mBEEF run on tetragonal Ti3Fe2Ga in P4/mmm, (110) slab, 8.2 Å thick layer (remark: doubtful: it includes the strain energy of another functional's geometry) finished: surface energy = 2.1 J/m²